First-principles data

At the HSE06 level, fluorite-type CoSi2 shows a lowest ω_opt(Γ) (< 0 if imaginary) of 339.3 cm^-1.